Pt₅Ge₂ (C2/c) was studied in HISS, where its calculated bandgap equals 0.00 eV.
Within r²SCAN, the (010) surface of La3Ga3Ge (Imm2) (4.4 Å film) is found to have a calculated bandgap of 0.00 eV.